compound & space group & case & functional & remark & result \\
\hline
a-GaZnO (Ga:Zn = 1:5) & - & Zn atom (bonded to 5 O; 3.11 Å from the defect) at interstitial H (charge -1; as H on metal; nearest metals Zn at 1.6 Å, Zn at 1.8 Å, Zn at 3.1 Å, Zn at 3.2 Å and Ga at 3.3 Å) & r2SCAN & not checked against measurements; a learned potential made the glass; usually not the lowest form at this charge; without the cell's charged background, about 0.2 eV higher per unit of positive charge; with the core hole its sign may differ & initial-state ΔBE(Zn 1s) vs. the Zn mean in the defect-free film -0.22 eV; initial-state Zn 1s core-level binding energy shift relative to the same atom in the defect-free structure -0.09 eV \\
a shorted capacitor of wurtzite Al0.67Sc0.33N (0001) between Mo(110) electrodes & - & 8 cation planes thick, ordered alloy with zigzag chains of the rarer cation, bcc Mo strained to fit the film, abrupt single-domain model, with Hf in place of all the outermost cations at its top interface, polarized toward the top interface & RPBE on r2SCAN+rVV10 geometries & not checked against measurements & normal component of the electric field within the film (negative if directed against the polarisation) 0.5 MV/cm \\
amorphous In-Ga oxide (In:Ga = 1:5) & - & O atom (bonded to 3 Ga at 1.84 to 1.92 Å), defect-free, quenched sample 3 & r2SCAN with semicore states & such values missed their lab check; a learned potential made the glass & C_Q (e²qQ/h) of ¹⁷O 7.19 MHz \\
a-In–Ga–Zn–O with cation ratio In:Ga:Zn = 2:3:1 & - & Ga atom (bonded to 5 O; 3.98 Å from the defect) at an O vacancy holding one H (charge +1; as H on metal; the missing O was bonded to 1 In, 1 Ga and 1 Zn; nearest metals In at 1.7 Å, Zn at 2.1 Å, Ga at 2.4 Å, In at 3.2 Å and In at 3.4 Å) & LAK on r2SCAN geometries & such values missed their lab check; a learned potential made the glass; includes a lasting rearrangement of the glass; the sign means little, as η is near 1 & ⁷¹Ga quadrupole coupling C_Q (eQV_zz/h) -19.3 MHz \\
silicon & - & defect pair of a substitutional Te impurity and a substitutional Au impurity (Te$_{\mathrm{Si}}$–Au$_{\mathrm{Si}}$), charge +1, spin 1, about C3v symmetry, nucleus: Si with 4 Si at 2.32 to 2.36 Å, 3.69 Å from the atom with the most spin, mean of 3 alike & PBEsol on HSE06 geometries & the ground state is unsure; the isotropic part lacks core polarization & Si-29 contact hyperfine constant 1.69 MHz; A$_{dip}$(²⁹Si) (A∥ = A$_{iso}$ + 2A_dip) -0.61 MHz \\
HfZrO4 & Pc & Sr on Hf's site next to W on Hf's site, an ordered alloy, in its lowest form at each charge & HSE06 & the supercell may bias an open shell's anisotropy; not checked against measurements & slope of defect formation energy vs. (001) biaxial tensile strain, charge state -1, Fermi level at VBM -154 meV/%; linear coefficient of E$_{f}$(ε) for uniaxial stress in the [100] direction, ε > 0 in tension, charge state -1, ε$_{F}$ at the VBM -20 meV/% \\
β-gallium oxide & - & defect pair of a Cl substitutional on O and a Be substitutional on Ga (Cl$_{\mathrm{O}}$–Be$_{\mathrm{Ga}}$), charge +1, spin 1/2, on the Ga site with 4 O at a mean 1.84 Å and the O site with 3 Ga at a mean 1.91 Å, about C1 symmetry, nucleus: Cl with 1 Be at 2.15 Å and 2 Ga at 2.36 to 2.40 Å, part of the defect, 2.89 Å from the atom with the most spin & r2SCAN on HSE06 geometries & the isotropic part lacks core polarization; in a test radical the isotropic part was over 25% off the all-electron value & ³⁵Cl isotropic HFCC 4.10 MHz; axial part b of the chlorine-35 hyperfine interaction (where A∥ = a + 2b) 5.64 MHz \\
Ta4N5 & I4/m & Nb on Ta's site, rich limits set by the pure elements or spontaneous vacancies, ignoring other compounds & PBEsol on r2SCAN geometries & not checked against measurements & heat of solution of bulk niobium at the Ta-rich limit 0.06 eV; heat of solution of bulk niobium at the N-rich limit -2.78 eV \\
a-In–Ga–Zn–O with cation ratio In:Ga:Zn = 3:1:2 & - & In atom (bonded to 6 O; 3.90 Å from the defect) at interstitial H (charge +1; as a hydroxyl; nearest metals Zn at 2.5 Å, In at 2.5 Å, In at 2.8 Å, In at 2.9 Å and Ga at 2.9 Å) & LAK on r2SCAN geometries & such values missed their lab check, which had only other elements; a learned potential made the glass & ¹¹⁵In NQCC (C_Q) -129 MHz \\
α-cristobalite SiO$_{2}$(101) with a single-silanol density of 4.9 nm⁻² & - & band of the O-H stretch of weakly hydrogen-bonded OH bonded to Si (the lower in wavenumber of 2 such; one mode per cell) at the reacting site before the step O-H* + Hf(OEt)4 → O-Hf(OEt)3* + EtOH, 1.6 nm² cell & PBEsol & such values missed their lab check in r2SCAN+rVV10 & ν̃_harm 3493 cm^-1 \\
(CH3)2NNH2 on the (111) face of rhodium precovered by N,N′-dimethylacetamidinate at 2.5 per nm² & - & 1.57 nm² cell, Me-amd: N,N'-dimethylacetamidinate & r2SCAN+rVV10//rev-vdW-DF2 & the same calculation in rev-vdW-DF2 missed its lab check on clean surfaces; the slab's lower magnetic state isn't used; the clean surface's cell may differ in width & change in adsorption energy relative to the clean surface (positive = weaker binding) 0.64 eV \\
orthorhombic titanium disilicide & Cmcm & freestanding nanowire (growth direction [001], diameter 1.51 nm), 45 atoms per repeat, as Ti15Si30, 300 K, current along the wire & r2SCAN & not checked against measurements; magnetic here, unlike the bulk, perhaps spuriously & conductance in the ballistic limit (Fermi energy shifted by -0.2 eV) 7.34 G₀; conductance in the ballistic limit (Fermi energy shifted by -0.1 eV) 7.22 G₀; conductance in the ballistic limit (Fermi energy shifted by +0.1 eV) 6.59 G₀; conductance in the ballistic limit (Fermi energy shifted by +0.2 eV) 9.05 G₀ \\